Computed values

We ran HSE06 on Si7C (No. 25) (-0.8% uniaxial strain along [100]) and found that its V/N is 17.1 Å^3/atom.
When ZrPtZnIn (No. 216) is calculated with r²SCAN, the DOS near E_F (about ±0.2 eV) is 0.377 states/eV per atom, the mean magnitude of the group velocity on the Fermi surface is 6.044 10⁵ m/s, the unscreened plasma energy averaged over polarisation directions is 4.993 eV and the mean ρ_0 × λ over crystal directions is 14.22 10⁻¹⁶ Ω m².
When ZrNbSn (No. 139) (+3% biaxial strain in the (110) plane) is calculated with r²SCAN, the strain along the (110) plane normal is -1.099 %.
We ran HSE06 on Al2Se3 (No. 167) (on the lattice of Cr2Se3) and found that its computed band gap is 2.38 eV. Experiment gives unstrained Al2Se3 (α) a band gap of 3.1 eV.
We ran optB86b-vdW on Mn3Ni (Pm-3m) (remark: doubtful) and found that its elastic modulus C44 is 201.0 GPa, its Poisson's ratio (Hill) is 0.278, its longitudinal wave speed c_L in a polycrystal is 7.338 km/s, its transverse sound velocity v_t of the polycrystalline aggregate is 4.069 km/s and its θ_D from elastic constants is 617.6 K.
When ordered WTaS3.5Se0.5 (No. 156) is calculated with rVV10, the bulk modulus K is 57 GPa.
When Hf2NbCN2 (No. 107) is calculated with PET-OMat-S (machine-learned potential), the formation energy per atom is -1.31 eV atom⁻¹.
When ordered Cs0.5K0.5PO2 (No. 5) is calculated with r²SCANh, the computed lowest direct band-gap energy E_dir is 3.944 eV.
When ordered In0.25Al0.75P0.5As0.5 (No. 25) is calculated with HSE06, the computed lowest direct band-gap energy E_dir is 2.067 eV.
When Pt2CdZn (Pmmm) is calculated with PBEsol, the DOS near E_F (about ±0.2 eV) is 0.226 states/eV per atom, the mean magnitude of the group velocity on the Fermi surface is 10.22 10⁵ m/s, the G_H is 55.74 GPa, the Young's modulus (Voigt–Reuss–Hill average) is 151.7 GPa, the unscreened plasma energy averaged over polarisation directions is 6.903 eV and the mean ρ_0 × λ over crystal directions is 11.78 10⁻¹⁶ Ω m².
When TiNiGe (No. 62) (+1.5% biaxial strain in the (001) plane, other dimensions held) is calculated with PET-OMat-S+D3(BJ) (machine-learned potential), the ΔE vs. the undeformed cell is 6.382 meV/atom and the average in-plane stress (σ_xx + σ_yy)/2 (tensile > 0) is 4.922 GPa.
When ordered In0.5Ga0.5Sb0.5As0.5 (No. 6) is calculated with SevenNet-l3i5 (machine-learned potential), the V/N is 29.8 Å^3/atom.
We ran r²SCAN on ordered Cd0.25Hg0.75Se0.25S0.5Te0.25 (No. 8) and found that its mean nearest-neighbour (NN) distance of selenium for a coordination number of 4 is 2.681 Å and its mean nearest-neighbour (NN) distance of sulfur for a coordination number of 4 is 2.594 Å.
When Cu3Co (No. 166) is calculated with r²SCAN (remark: without LO-TO splitting), the highest Γ-point phonon frequency is 278 cm⁻¹.
When In4Al2P3As3 (No. 156) (at 4 GPa) is calculated with r²SCAN, the computed lowest direct band-gap energy E_dir is 1.334 eV.
We ran PBEsol on Na2LiN9 (C2/m) and found that its average electronic part of the relative permittivity is 2.484 and its isotropically averaged refractive index n(λ → ∞) is 1.576.
We ran PBEsol on HfFe4Pd (F-43m) (+4.5% shear strain between [110] and [001]) and found that its magnetic moment is 1.31 μ_B/atom.
When Mg4Pd3AuAl2 (No. 5) is calculated with WC (remark: doubtful: it includes the strain energy of another functional's geometry), the mixing energy relative to Mg2Pd2Al and Mg2Au2Al in the Immm structure is -7.221 meV/atom.
We ran RPA@r²SCAN on Nb2Mo5W (I4/mmm) and found that its formation energy per atom is -0.09 eV atom⁻¹.
We ran HSE06 on LaAuZnGa2 (No. 119) (on the lattice of LaCuZnGa2) and found that its DOS near E_F (about ±0.2 eV) is 0.293 states/eV per atom.
When TiV2Ga4 (No. 139) is calculated with r²SCAN, the DOS near E_F (about ±0.2 eV) is 0.376 states/eV per atom.
We ran PBEsol on Sr3PbO4 (No. 221) and found that its bulk modulus K is 96 GPa.
We ran PBEsol on Sn2PbSiO8 (No. 12) and found that its conduction-band effective mass is 0.18 m_0.
When BaRu2GeP (No. 107) is calculated with MS-PBEl, the formation energy per atom is -0.68 eV atom⁻¹.